Computed values

Within r²SCAN, SrSiF6 in Fm-3m is found to have a density of 2.77 g/cm³, an energy above competing phases of 42 meV/atom and a cohesive energy of 5.23 eV/atom.